Calculations on Pb2Sn2SeSTe2 (space group No. 6) (+1% biaxial strain in the (001) plane, other dimensions held) with PBE yield a directionally averaged hole effective mass (harmonic mean) of 0.119 mₑ, an E_strained − E_unstrained of 1.617 meV per atom and an average in-plane normal stress (+ tensile, − compressive) of 0.844 GPa.

Calculations on ZrGe2N4 (space group R3m) with mBJ yield a directionally averaged hole effective mass (harmonic mean) of 0.761 mₑ.

With r2SCAN, we obtain for the lead titanium hafnium oxide Pb2TiHfO6 (space group No. 123) a directionally averaged hole effective mass (harmonic mean) of 0.467 mₑ.

Calculations on LiNbO3-type zinc metastannate with PBE (remark: doubtful) yield a directionally averaged hole effective mass (harmonic mean) of 2.260 mₑ.

With PBE, we obtain for the lanthanum bismuth scandium oxide LaBiSc2O6 (space group No. 155) a directionally averaged hole effective mass (harmonic mean) of 3.640 mₑ.

Calculations on the strontium calcium hafnium oxide SrCaHf2O6 (space group No. 121) with PBEsol yield a directionally averaged hole effective mass (harmonic mean) of 1.012 mₑ.

Calculations on Sc3C2Cl (space group No. 164) with WC (remark: doubtful) yield a directionally averaged hole effective mass (harmonic mean) of 0.372 mₑ.

Calculations on the scandium yttrium nitride Sc3Y2N5 (space group No. 71) with r2SCAN yield a directionally averaged hole effective mass (harmonic mean) of 0.367 mₑ.